At the hybrid DFT (HSE06) level, YWF6 (space group Fm-3m) shows a calculated band-gap energy of 0.00 eV.
At the r²SCAN+SOC level, Cs2AgF3 (space group Immm) shows a formation energy per atom of -2.23 eV/atom.
At the DFT-LDA level, PtAg (space group P-6m2) shows a N(E) within ~0.2 eV of EF of 0.394 states/eV per atom and a mean carrier speed at the Fermi energy of 8.758 10⁵ m/s.
At the WC level, TaNbW2C3 (space group R3m) shows a calculated band-gap energy of 0.00 eV.
At the hybrid DFT (HSE06) level, MoGeO2 (space group C2/m) (in the MoSnO2 lattice) shows a calculated band-gap energy of 0.00 eV.
At the DFT (r2SCAN) level, Ga3PAs2 (space group I-4m2) (-1.2% (001) biaxial strain) shows a strain energy of 2.843 meV/atom and a mean in-plane stress σ∥ (positive = tensile) of -1.660 GPa.
According to DFT (PBEsol), Y2SiSe (space group R-3m) has a direction-averaged ρλ of 40.45 10⁻¹⁶ Ω m², a bulk resistivity × MFP, basal plane of 35.06 10⁻¹⁶ Ω m², a ρ0λ along c of 58.36 10⁻¹⁶ Ω m², a Poisson's ratio (Voigt–Reuss–Hill average) of 0.259, a polycrystalline longitudinal sound velocity of 5.094 km s⁻¹ and a S-wave velocity of the polycrystalline material of 2.905 km s⁻¹.
At the GFN1-xTB (tight binding) level, 2H-NbSe2 (space group P63/mmc) (+3% (0001) biaxial strain) (remark: without LO-TO splitting) shows a highest optical phonon frequency at Γ of 245 cm^-1.